DFT results

When a (010) slab of PbSn₂Te₃ in Immm, no. 71 (film thickness 12.7 Å) is calculated with HSE, the computed lowest direct band-gap energy E_dir is 1.011 eV.
When a (112̄0) slab of BaSrNCl in R3m, no. 160 (film thickness 11.8 Å) is calculated with HSE, the computed lowest direct band-gap energy E_dir is 1.694 eV.
We ran vdW-DF2 on ScIn₃S₆ in P2₁/m, no. 11 and found that its computed lowest direct band-gap energy E_dir is 1.382 eV.
We ran HSE12 on a (100) slab of MgS in P4₂/mnm, no. 136 (film thickness 10.2 Å) and found that its computed lowest direct band-gap energy E_dir is 5.012 eV.
When the (100) surface of Mg2CdZn2S5 in I-4m2 (5.9 Å film) is calculated with HSEsol, the computed lowest direct band-gap energy E_dir is 3.316 eV.
We ran HSE on a (112̄0) slab of FrScSe₂ in P6₃/mmc, no. 194 (film thickness 10.0 Å) and found that its computed lowest direct band-gap energy E_dir is 2.384 eV.
When a (100) slab of CuIrS₂ in P2/m, no. 10 (film thickness 5.9 Å) is calculated with r²SCAN, the computed lowest direct band-gap energy E_dir is 0.661 eV.
When a (112̄0) slab of rh-In₂O₃ (film thickness 11.0 Å) is calculated with TASK, the computed lowest direct band-gap energy E_dir is 1.871 eV. In the lab, bulk In2O3 (Ia-3) shows a band gap of 2.6 eV.